CuHg2AlTe4 [Pmn21]
functional: r2SCAN+rVV10
density: 6.79 g/cm³
energy above competing phases: 7 meV/atom
cohesive energy: 2.68 eV/atom